Calculated properties

| compound | space group | system | functional | remark | result |
|---|---|---|---|---|---|
| a free-standing (111) film of 6 cation layers cut from monoclinic (P21/c) Hf0.5Zr0.5O2 | - | Hf and Zr in alternate planes, bare, doped with 1 Ge for Hf per 49 Å² cell, dopants in the outermost cation layer | PBEsol on r²SCAN+rVV10 geometries | not checked against measurements; includes a lasting rearrangement of the host | solution energy (taking up rutile GeO2 and giving off monoclinic HfO2) 0.125 eV per Ge; change on doping in the vacuum-level step (face near the dopants minus far face) 0.37 eV |
| elementary reaction AlCpCl2* → AlCl₂* + (Cp)* at the Al/Ru-terminated (110) face of RuAl | - | - | harmonic transition-state theory on rev-vdW-DF2 | this method missed its lab check on barriers | log10 of the reaction probability per collision from the gas (300 °C) 0.0 |
| (100)-oriented β-ZrF$_4$ surface | - | ligand transfer F* + Al(CH3)3 → CH3* + AlF(CH3)2, which hands CH3 to a top Zr atom (originally bonded to 6 F; already with 1 CH3 in place of as many F), 1.54 nm² cell | r²SCAN+rVV10 | this method missed its lab check on barriers; a lower path may exist; a more strongly bound state lies off this path; the product has a lower form | overall barrier (largest rise from any state to a later one, desorption included) 2.07 eV |
| Si | - | antimony-selenium pair (SbSi–SeSi), in its lowest form at each charge | DD-r²SCAN | - | relaxation volume (charge +1, Fermi level at the valence band top) 16.1 Å³; relaxation volume (charge +1, Fermi level at the conduction band bottom) 13.4 Å³; slope of the formation energy with tensile biaxial strain in the (001) plane (charge +1, Fermi level at the valence band top) -126 meV/%; slope of the formation energy with tensile strain under uniaxial stress along [110] (charge +1, Fermi level at the valence band top, minimum over orientations) -98 meV/%; slope of the formation energy with tensile strain under uniaxial stress along [110] (charge +1, Fermi level at the valence band top, maximum over orientations) -21 meV/% |
| loss of one O atom from adsorbed HCOOH to the Ir(211) surface, leaving CHOH* and O*, at a fluorine precoverage of 12.8 atoms per nm² | - | 1.09 nm² cell | rev-vdW-DF2 | not checked against measurements; the layer rearranges into a higher form than its reference, and a lower one may exist | reaction energy (each species adsorbed separately) 0.57 eV |
| InSb | - | lithium interstitial (Li$_\text{i}$) | HSE06 hybrid DFT | a lower state may be missing; this method missed its lab check | highest stable charge 1 e; lowest stable charge 0.00 e |
| reaction Ni(dmap)2* → Ni(dmap)* + dmap* on Ni/Si-terminated NiSi(111) precovered with 2.6 N(CH3)2 per nm² | - | 1.54 nm² cell, dmap: 1-dimethylamino-2-propoxide | RPBE//rev-vdW-DF2 | the layer rearranges into a higher form than its reference, and a lower one may exist; any barrier to entering the layer is left out | energy of the transition state relative to the gas-phase reactant 0.58 eV |
| amorphous InGaZnO_x (In/Ga/Zn molar ratio 2/3/1) | - | In atom (bonded to 5 O and 1 H; to 6 O without the defect; 2.31 Å from the defect) at an O vacancy holding one H (charge +1; as H on metal; the missing O was bonded to 2 In and 2 Ga; nearest metals Ga at 1.9 Å, In at 2.3 Å, Ga at 2.5 Å, In at 2.8 Å and Ga at 3.6 Å) | r2SCAN meta-GGA | such values missed their lab check, which had only other elements; a learned potential made the glass; the sign means little, as η is near 1 | quadrupole coupling C_Q of ¹¹⁵In 167 MHz; field-gradient asymmetry η 0.95 |
| AlN | - | scandium-hydrogen pair (Sc$_\text{Al}$–H$_\text{i}$), charge 0, spin 1/2, about Cs symmetry, nucleus: H with 2 Al at 2.01 Å, 1 Sc at 2.03 Å and 3 N at 2.09 to 2.15 Å, part of the defect and with the most spin | HSE06 hybrid DFT | this charge is never the stable one | principal ¹H hyperfine value (smallest in size) 1086 MHz; principal ¹H hyperfine value (middle in size) 1086 MHz; principal ¹H hyperfine value (largest in size) 1093 MHz |
| wurtzite GaN | P63mc | As on N's site next to Cd on Ga's site, in its lowest form at each charge | HSE06 hybrid DFT | not checked against measurements | lowest principal value of the elastic dipole (positive if it expands the crystal) (charge +1, Fermi level at the valence band top) 14.4 eV; middle principal value of the elastic dipole (positive if it expands the crystal) (charge +1, Fermi level at the valence band top) 36.6 eV; highest principal value of the elastic dipole (positive if it expands the crystal) (charge +1, Fermi level at the valence band top) 36.6 eV |
| unmodified tantalum (110) | - | ordered monolayer of the phosphonic acid C12H11O3P (R-PO(OH)2 → RPO3H* + ½ H2, R = biphenyl-4-yl), 3.72 molecules per nm², 2 per cell | BEEF-vdW on rev-vdW-DF2 geometries | this kind of calculation missed its lab check; such changes were mostly too negative | change in work function on coating -2.27 eV |
| gaseous SbPhCl2 | - | name: dichloro(phenyl)antimony | binary-encounter-Bethe (BEB) theory on Hartree-Fock orbitals with an ωB97M-V threshold | this method missed its lab check | peak total electron-impact ionization cross section 22.2 Å² |
| amorphous InGaZnO_x (In/Ga/Zn molar ratio 2/1/3) | - | Zn atom (bonded to 6 O; 2.87 Å from the defect) at interstitial H (charge +1; as a hydroxyl; nearest metals Ga at 2.5 Å, In at 2.5 Å, Ga at 2.8 Å, Zn at 2.9 Å and In at 2.9 Å) | LAK on r²SCAN geometries | such values missed their lab check; a learned potential made the glass | quadrupole coupling C_Q of ⁶⁷Zn -12.8 MHz |
| gas-phase ion-pair formation e⁻ + NbCl5(NMe3) → NbCl4(NMe3)⁺ + Cl⁻ + e⁻ | - | - | B2GP-PLYP-D3(BJ)//ωB97X-D3(BJ) | not checked against measurements | thermochemical threshold energy at 0 K 6.36 eV |
| amorphous InGaZnO_x (In/Ga/Zn molar ratio 3/2/1) | - | O atom (of a hydroxyl; neighbours Ga at 1.93 Å (which has 5 O), In at 2.23 Å (6 O); H at 0.987 Å; 0.99 Å from the defect) at interstitial H (charge +1; as a hydroxyl; nearest metals Ga at 2.4 Å, In at 2.6 Å, Ga at 2.7 Å, Ga at 3.1 Å and Ga at 3.2 Å) | LAK on r²SCAN geometries | such values missed their lab check; a learned potential made the glass; includes a lasting rearrangement of the glass | quadrupole coupling C_Q of ¹⁷O 5.93 MHz; field-gradient asymmetry η 0.71 |
| 3C-SiC | - | substitutional chromium on the silicon site (CrSi), 3C polytype, charge +1, spin 1/2, about D2d symmetry, nucleus: Cr with 4 C at 1.89 to 1.90 Å, part of the defect and with the most spin | r²SCAN on HSE06 geometries | - | net spin on the atom (in its Voronoi cell) 1.216 electrons |
| Mo(110) (clean) | - | band of the antisymmetric C-H stretch of CH3 bonded to Pt (2 modes per cell) at the reacting site after the step Pt(MeCp)Me3 → Pt(MeCp)Me2* + Me*, 1.1 nm² cell | DFT (PBEsol) | other bonds also changed, which the equation doesn't show; the product may have lower forms | mean length of the stretching bonds 1.104 Å |
| aqueous equilibrium [Ce(H2O)8]³⁺ + C2F3O2⁻ ⇌ [Ce(C2F3O2)(H2O)8]²⁺ | - | ligand, in any protonation state: trifluoroacetate | LC-ωPBE-D3(BJ)/SMD//B3LYP-D4 with no outer waters | the same calculation in ωB97M-V/SMD missed its lab check; the method's mean absolute error on like measurements is 10.4 log units | log10 of the binding constant at 25 °C 0.5 |
| β-Ga2O3 | C2/m | Nb on Ga's site, charge +1, spin 1/2, on the Ga site with 6 O at a mean 2.00 Å, about Cs symmetry, nucleus: Ga with 4 O at 1.82 to 1.88 Å, 3.49 Å from the atom with the most spin, mean of 2 alike | PBEsol on HSE06 geometries | - | quadrupole coupling eQVzz/h of ⁶⁹Ga 18.4 MHz; net spin on the atom (in its Voronoi cell) 0.001 electrons |
| (110) silicon with HfO$_2$ over an interlayer of SiO$_2$ | - | O atom (bonded to 2 Si at 1.62 Å with an angle of 138°; 3.3 Å from the defect's centre; 0.3 Å into the amorphous HfO2 from the SiO2/HfO2 interface nearest the channel's lower face) at interstitial H (charge +1; 1.2 Å into the amorphous HfO2 from the SiO2/HfO2 interface nearest the channel's lower face) in a stack | r²SCAN ΔSCF on HSE06 geometries | atoms' shifts narrowly missed their lab check; one small model of the interface | core-level O 1s binding-energy shift (relative to the same atom without the defect) 0.33 eV |
| hydroxylated wurtzite ZnO(0001), with 5.6 bridging OH per nm² | - | C atom (in C4H12GaN2; bonded to 3 H and N; C-N 1.47 Å; one of 2 alike) of the adsorbed product of the step O-H* + Ga(NMe2)3 → O-Ga(NMe2)2* + HNMe2, coverage 0.92 per nm² | HSE06 ΔSCF on r²SCAN+rVV10 geometries | not checked against measurements; the slab has an unscreened polarization field; the product may have lower forms | core-level C 1s binding-energy shift (relative to C bonded to 3 H and N in gaseous Ga(NMe2)3) -2.25 eV |
| amorphous InGaZnO$_4$ with a surface OH density of 6.9 nm⁻² | - | band of the antisymmetric Zn-O stretch of O bonded to Hf and two Zn (one mode per cell) at the reacting site after the step O-H* + O-HfCl3* → (O)2HfCl2* + HCl (earlier: HfCl4 binds at O-H and loses Cl as HCl), 1.2 nm² cell | DFT (PBEsol) | such values missed their lab check in r2SCAN+rVV10; one small patch, and a learned potential made the glass; the product may have lower forms; less sure, as it couples to atoms that were held | harmonic wavenumber 419 cm-1 |
| α-cristobalite SiO$_2$(101) with a single-silanol density of 4.9 nm⁻² | - | band of the bend of CH bonded to two C and Ru (mixed with the C-C stretch of CH bonded to two C and Ru; the highest in wavenumber of 5 such; 2 modes per cell) at the reacting site before the step O-Ru(C5H5)* + HCOOH → O-Ru(O2CH)* + CpH (earlier: RuCp2 binds at O-H and loses Cp as CpH), 1.6 nm² cell | r²SCAN+rVV10 | not checked against measurements | infrared intensity (per cell, field normal to the surface) 0.6 km/mol |
| *CH$_3$N(CH$_2$)CH$_2$CH$_2$N(CH$_3$)CH$_3$ → *CH$_3$N(CH$_3$)CH$_2$CH$_2$NCH$_3$ + *CH$_2$ on the Al-terminated (100) facet of NiAl | - | - | r²SCAN+rVV10//rev-vdW-DF2 | not checked against measurements | reaction energy (each species adsorbed separately) -1.17 eV |
| F diffusion along the coincidence interface of W(110) with N-terminated TiN(111) | - | matched at 14:13 surface cells, rotated by 0.8°, TiN strained by 0.8% and -2.2% | RPBE | the same calculation in r2SCAN missed its lab check; an idealized interface; metastable, as the host can rebuild around the defect | migration barrier of the interstitial F (along [-111]) 1.72 eV; migration barrier of the interstitial F (along [1-12]) 1.72 eV |
| amorphous InGaZnO_x (In/Ga/Zn molar ratio 10/1/1) | - | O atom (neighbours Ga at 1.85 Å (which has 4 O), In at 2.15 Å (6 O), In at 2.17 Å (5 O), In at 2.31 Å (6 O)), defect-free, quenched sample 5, 1 eV broadening, energy scale calibrated to ZnO's measured peak | r²SCAN with a full core hole | not checked against measurements; a learned potential made the glass | peak cross-section of the O K-edge absorption (1st of 2 peaks) 1.26 Mb; peak cross-section of the O K-edge absorption (2nd of 2 peaks) 0.73 Mb |
| otherwise H-covered Ge(001)-2×1 | - | reaction Si3H8(g) → Si3H7* + H* (dissociative adsorption) at the two atoms of one dimer (bare Ge and bare Ge), 2.56 nm² cell | rev-vdW-DF2//r²SCAN+rVV10 | not checked against measurements | adsorption energy before reaction (negative if bound) -0.56 eV; reaction energy (from the separated reactants to the product) -1.57 eV |
| Ni$_2$Si | Pnma | solute W atoms, rich limits set by the pure elements or spontaneous vacancies, ignoring other compounds | PBEsol on r²SCAN geometries | the same calculation in r2SCAN missed its lab check | equilibrium activation energy of diffusion by Ni vacancies, from its most stable site (Ni-rich) 3.38 eV; equilibrium activation energy of diffusion by Ni vacancies, from its most stable site (Si-rich) 1.96 eV |
| trisilylamine adsorbed on amorphous HfO2 with 6.7 F per nm² | - | coverage 0.84 per nm², intact | r²SCAN+rVV10 | one small patch, and a learned potential made the glass; the surface is metastable, as it has a lower form | shortest bond from adsorbate N to surface Hf 2.54 Å; largest change in Si-N bond length on adsorption 0.061 Å; largest change in Si-H bond length on adsorption -0.012 Å |
| Hf$_{0.5}$Zr$_{0.5}$O$_2$ (polar orthorhombic, Pca2_1) co-doped with Al on 3.12% and Gd on 3.12% of cation sites, with charge-compensating vacancies on 1.56% of the O sublattice | - | stress-free, one quasi-random Hf15Zr15AlGdO63 cell | r²SCAN+rVV10 | not checked against measurements | Hill bulk modulus 207 GPa; Hill shear modulus 103 GPa |
| gas-phase reaction Hf(MeCp)2(CH3)2 + cyclo[NHSiH2NHSiH2] → Hf(NHSiH2NHSiH2CH3)(MeCp)2(CH3) | - | second reactant: a molecular model of a silazane ring of two Si; surface modeled: silicon nitride | transition-state theory with Eckart tunneling on PW6B95-D3(BJ)//ωB97X-D3(BJ) | not checked against measurements; a structure keeps a stray imaginary mode | log10 of the rate constant in cm³ molecule⁻¹ s⁻¹ (100 °C, high-pressure limit) -22.3; log10 of the rate constant in cm³ molecule⁻¹ s⁻¹ (200 °C, high-pressure limit) -21.3; log10 of the rate constant in cm³ molecule⁻¹ s⁻¹ (300 °C, high-pressure limit) -20.6; log10 of the rate constant in cm³ molecule⁻¹ s⁻¹ (400 °C, high-pressure limit) -20.1 |
| the reaction CH2N* → HCN* + H* on Co/Si-terminated CoSi2(110) | - | - | optB88-vdW//rev-vdW-DF2 | not checked against measurements | reaction energy (each species adsorbed separately) 0.50 eV |